DFT results

- BeBrCl (Pccm), 2:2 superlattice: PBE+D3(BJ) mean bond length at the Cl site for 2-fold coordination 2.037 angstrom